DFT results

| crystal | space group | system | theory | remark | result | measured |
|---|---|---|---|---|---|---|
| Sr2AlO3H | I4mm, No. 107 | - | MACE-MPA-0 (machine-learned potential) | - | mean atomic volume 13.2 Å^3/atom | - |
| Ni6SiSb | P4/mmm, No. 123 | - | PET-OMat-S (machine-learned potential) | - | mean atomic volume 11.8 Å^3/atom | - |
| Sn3Pb5O12 | P1 | +1% biaxial strain in the (001) plane | DFT (r2SCAN) | doubtful | mean high-frequency relative permittivity 6.304; zero-frequency electronic refractive index (directional average) 2.511 | - |
| titanium oxide TiO2 | Pna21, No. 33 | -2% uniaxial strain along [010] | hybrid DFT (HSE06) | - | calculated minimum direct energy gap 4.943 eV | unstrained TiO2 (anatase, I41/amd): smallest direct gap 3.5 eV |